Calculated properties

1. intermediate state in Zn-Te bond cleavage by H$_3$PO$_4$(aq) in ZnTe modeled as the cluster Zn(OH)(H$_2$O)$_2$-TeH, 3 further explicit waters, etchant at 1 mol/L, a path on which the metal first binds the new group; at this point: with the bond whole and a new group other than water on the metal: B3LYP-D4/C-PCM d(Zn–Te) for the bond to the leaving group 2.573 Å